{"compound": "non-crystalline In-Zn oxide of metal composition In:Zn = 5:1", "system": "In atom (bonded to 6 O at 2.08 to 2.41 Å), quenched, defect-free, sample ID 4", "method": "HSE06 on r²SCAN geometries", "remark": "such values missed their lab check, which had only other elements; a learned potential made the glass; the sign means little, as η is near 1", "¹¹⁵In nuclear quadrupole coupling constant (C_Q) [MHz]": 228}
{"compound": "non-crystalline In-Zn oxide of metal composition In:Zn = 1:3", "system": "In atom (bonded to 5 O; 3.58 Å from the defect) at an O vacancy with one H 3.9 Å away (charge -1; as H on metal; the missing O was bonded to 1 In and 3 Zn; the metals nearest to the vacant site are Zn at 1.5 Å, Zn at 1.7 Å, Zn at 1.8 Å, Zn at 2.6 Å and Zn at 2.9 Å)", "method": "HSE06 on r²SCAN geometries", "remark": "such values missed their lab check, which had only other elements; a learned potential made the glass; metals trap two of the electrons, and in HSE06 such forms are almost never as stable as charge +1", "¹¹⁵In nuclear quadrupole coupling constant (C_Q) [MHz]": -125}
{"compound": "amorphous In2O3", "system": "In atom (bonded to 6 O at 2.09 to 2.36 Å) (the higher in coupling of 2 such), quenched, defect-free, sample ID 5", "method": "HSE06 on r²SCAN geometries", "remark": "such values missed their lab check, which had only other elements; a learned potential made the glass", "¹¹⁵In nuclear quadrupole coupling constant (C_Q) [MHz]": 191}
{"compound": "amorphous In-Ga-Zn oxide (In:Ga:Zn = 3:2:1)", "system": "In atom (bonded to 5 O at 2.07 to 2.30 Å) (the 3rd highest in coupling of 3 such), defect-free, quenched sample 3", "method": "HSE06 on r²SCAN geometries", "remark": "such values missed their lab check, which had only other elements; a learned potential made the glass", "¹¹⁵In nuclear quadrupole coupling constant (C_Q) [MHz]": -284}